Computed values

CaPtP (P63/mmc); r2SCAN+SOC; density of electronic states g(E) within roughly 0.2 eV on either side of the Fermi level 0.473 states/eV per atom
GaInSTe, cobalt-on-gallium substitution in a sheet, site fraction 1/9; r²SCAN (remark: doubtful); electron work function 5.52 eV
Ag3Ni3Pd2 (C2, monoclinic); LDA; net magnetic moment μ 0.20 μB per atom
O3Ta2 (R-3, rhombohedral); r²SCAN; orientationally averaged effective hole mass (harmonic average) 1.569 m₀
AlAs2Ga4P3 (R3m, rhombohedral), (11-20) surface, 5.9 Å thin film; TM; calculated VBM–CBM gap 0.43 eV
In3N6Sc2Y (P4mm, tetragonal), neutral scandium vacancy defect (site 1 of 2), cell size N_atoms = 48; r²SCAN (remark: doubtful: the moment doesn't fit the electron count, so bands are partly filled on this k-mesh); calculated maximum bandgap in the neighbourhood of the Fermi energy 0.741 eV; calculated gap between the highest occupied and lowest unoccupied levels 0.000 eV
A15 V3Pd (Pm-3n); HISS; density of electronic states g(E) within roughly 0.4 eV on either side of the Fermi level 0.700 states/eV per atom
Rh2YZn2 (P4/mbm, tetragonal), (101) surface, 11.2 Å thin film; r2SCAN+D3(BJ)-ATM; calculated VBM–CBM gap 0.00 eV
MnP-type ZrTe (Pnma), (110) surface, 10.0 Å film; PBEsol; electron work function 3.89 eV
InTi2 (Cmcm, orthorhombic), (001) surface, 12.0 Å thin film; r2SCAN+SOC (remark: doubtful: it includes the strain energy of another functional's geometry); γ_surf 1.79 J/m2
CdN2Si (Pna21, orthorhombic), oxygen-on-nitrogen substitution (site 2 of 2), site fraction 1/16; HSE06 (remark: doubtful: it includes the strain energy of another functional's geometry); substitution energy -1.04 eV
As4MoTa (Cm, monoclinic), zirconium-on-tantalum substitution, site fraction 1/6; r²SCAN; substitution energy -1.05 eV
CaF2-type NiSi2; PBEsol; density of electronic states g(E) within roughly 0.4 eV on either side of the Fermi level 0.296 states/eV per atom
ordered Ga0.5Al0.5As (P-3m1, trigonal); SCAN+rVV10; density of electronic states g(E) within roughly 0.2 eV on either side of the Fermi level 0.345 states/eV per atom; Fermi velocity averaged over the Fermi surface 7.270 10⁵ m/s
CuK2N6O12Pb (Fmmm, orthorhombic), neutral copper self-interstitial, cell size N_atoms = 44; HSE06; net spin magnetisation per cell 1 μB
AlNaSe2 (I4/mcm, tetragonal), (100) surface, 11.3 Å thin film; r2SCAN+D3(BJ)-ATM; γ_surf 0.29 J/m2